| formula | space group | case | theory | VBM depth below vacuum [eV] |
|---|---|---|---|---|
| Pb4 S4 Sn1 Te1 | R3m, rhombohedral | (112̄0) slab, 4.2 Å film | r2SCAN | 4.69 |